First-principles data

## perovskite-phase SrTiO₃ with 1 calcium substituted for titanium and 1 oxygen vacancy for every 4 formula units, minimum-energy configuration among those examined, no residual stress, sp. gr. Cm
DFT (PBEsol) results
remark: not checked against measurements; the perovskite cell is partly reconstructed
calculated energy gap: 2.19 eV

## Ca and Sn co-doped wurtzite GaN (8.33% and 8.33% of cation sites, respectively), cell and ions relaxed to zero stress, single Ga₄₀Ca₄Sn₄N₄₈ SQS cell
HSE06 hybrid DFT results
remark: this method missed its lab check
calculated energy gap (counting any defect levels): 2.41 eV

## rutile TiO₂ with 1 Ti replaced by Sc and 1 by Ta in a supercell of 16 formula units, lowest arrangement found, stress-free, space group Fmm2
DD-PBE0 on r2SCAN+rVV10 geometries results
remark: not checked against measurements; its symmetry isn't settled
calculated energy gap: 3.09 eV

## brookite TiO2 with 1 Zr for Ti in 16 formula units, stress-free, space group P1
HSE06 on r2SCAN+rVV10 geometries results
remark: not checked against measurements; the brookite cell's phonons weren't tested
calculated energy gap: 3.94 eV

## wurtzite-type Al₀.₆₇Sc₀.₃₃N with yttrium substituted on 8.33% of the cation sites, (0001) film, biaxial strain ε = +1%, one quasi-random cation arrangement in an Al₂₈Sc₁₆Y₄N₄₈ cell
HSE06 on r2SCAN+rVV10 geometries results
remark: this method missed its lab check
calculated energy gap (counting any defect levels): 4.19 eV

## Al₀.₆₇Sc₀.₃₃N in the flat-layer P6_3/mmc-type hexagonal structure (planarity imposed), 4.17% of cation sites occupied by Lu, cell and ions relaxed to zero stress, single Al₃₀Sc₁₆Lu₂N₄₈ SQS cell
HSE06 on r2SCAN+rVV10 geometries results
remark: this method missed its lab check
calculated energy gap (counting any defect levels): 2.53 eV

## brookite TiO₂ with 1 Zn substituting for Ti and 1 O vacancy per 8 formula units, lowest in energy of the arrangements tried, cell shape and volume relaxed, space group P1
HSE06 on r2SCAN+rVV10 geometries results
remark: not checked against measurements; the brookite cell's phonons weren't tested
calculated energy gap: 3.96 eV

## layered hexagonal (held flat) ZnO with Li on 4.17% of the cation sites and Ga on 4.17% of the cation sites, stress-free, one quasi-random Zn44Li2Ga2O48 cell
HSE06 on r2SCAN+rVV10 geometries results
remark: this method missed its lab check
calculated energy gap (counting any defect levels): 2.62 eV

## rock salt Al0.67Sc0.33N with Si on 12.5% of the cation sites and compensating vacancies on 4.17% of the cation sites, stress-free, one quasi-random Al24Sc16Si6N48 cell
r2SCAN+rVV10 results
remark: the same calculation in HSE06 missed its lab check
calculated energy gap (counting any defect levels): 1.72 eV

## bilayer van der Waals heterostructure of PtSe₂ on HfS₂ in the antiparallel AbC BaC configuration, atomic planes listed from the bottom, A/B/C for anions, layers strained to share one in-plane unit cell
rev-vdW-DF2 with spin-orbit coupling results
remark: not checked against measurements
calculated energy gap: 0.16 eV

## Hf₀.₅Zr₀.₅O₂:Er (Pca2₁, 12.5% cation-site substitution, 3.12% of O sites vacant for charge balance), cell and ions relaxed to zero stress, single Hf₁₄Zr₁₄Er₄O₆₂ SQS cell
DFT (PBEsol) results
remark: not checked against measurements; 4f levels left out
calculated energy gap (counting any defect levels): 3.75 eV

## lanthanum- and scandium-doped Pca2_1 HfO₂ with the two dopants on 6.25% and 6.25% of the cation sites respectively and 3.12% of the O sites vacant for charge compensation, cell and ions relaxed to zero stress, single Hf₂₈La₂Sc₂O₆₂ SQS cell
DFT (PBEsol) results
remark: not checked against measurements
calculated energy gap (counting any defect levels): 3.48 eV